compound & system & method & remark & ²⁹Si isotropic hf coupling (A_xx + A_yy + A_zz)/3 [MHz] & anisotropic ²⁹Si hyperfine constant b (A∥ = a + 2b) [MHz] \\
\hline
Si & complex formed by interstitial N and interstitial O (N_{i}–O_{i}), charge 0, spin 1/2, about Cs symmetry, nucleus: Si with 4 Si at 2.37 to 2.43 Å, 3.3 Å from the atom with the most spin & DD-PBE0 on HSE06 geometries & this charge is never the stable one; the isotropic part lacks core polarization & -56.2 & 2.41 \\